{"compound": "Cs₂AgF₄", "space_group": "Cmce", "method": "PBE0", "computed band gap [eV]": 3.45, "lab value": "Cs2AgF4 (phase not stated): optical gap 2.2 eV (charge-transfer absorption, optical absorption)"}